Computed values

Calculations on the O adatom on Si-terminated tetragonal WSi2(112) at an initial F coverage of 9.6 nm⁻² (1.24 nm² cell) with optB88-vdW//rev-vdW-DF2 (remark: the same calculation in rev-vdW-DF2 missed its lab check on clean surfaces; the surface itself rearranges; may include a further rebuilding of the surface) yield a formation energy w.r.t. H2O(g) + H2(g) of -1.48 eV and a change in E_ads with respect to the pristine surface (positive = less strongly bound) of -0.41 eV.
With rev-vdW-DF2, we obtain for the reaction 3 TaSi2(s) + TaH3Cp2(g) → 6 SiC(s) + 4 TaC(s) + 13/2 H2(g) (remark: this method missed its lab check, putting depositions too far uphill) an electronic reaction energy ΔEr of -5.45 eV, a reaction free energy ΔG(T = 200 °C, pi = 1 bar for each gas) of -9.42 eV, a reaction free energy ΔG(T = 300 °C, pi = 1 bar for each gas) of -9.99 eV and a reaction free energy ΔG(T = 400 °C, pi = 1 bar for each gas) of -10.57 eV.
With r2SCAN ΔSCF, we obtain for the Ta–vacancy complex (Ta_Zr–V_Zr) in monoclinic ZrO2 (charge -3, atom: O with 2 Zr at 1.93 to 2.01 Å, 2.1 Å from the defect) (remark: such values missed their lab check) an O 1s core-level shift relative to the same site in the perfect crystal of -1.33 eV, an O 1s core-level binding energy shift relative to the average over O sites in the perfect crystal of -1.56 eV, an O 1s BE shift due to initial-state effects, relative to the same lattice site in the pristine bulk of -1.21 eV and a final-state term of the O 1s CLS (referenced to the equivalent site in the defect-free bulk) of -0.12 eV.
With r2SCAN meta-GGA, we obtain for the Cu–Se complex (Cu_Ga–Se_As) in cubic GaAs (charge -1, atom: Cu with 3 As at 2.35 Å and 1 Se at 2.46 Å, part of the defect) a ground-state partial charge on copper from Bader analysis of 0.23 e.